Computed values

SnIrNb [F-43m, #216] was studied in r²SCAN, where its density equals 11.24 g/cm³, its energy above competing phases equals -241 meV/atom and its cohesive energy equals 6.26 eV/atom. Within r²SCAN, Pd2Th2Y [R-3, #148] is found to have an energy of formation of -0.6 eV/atom.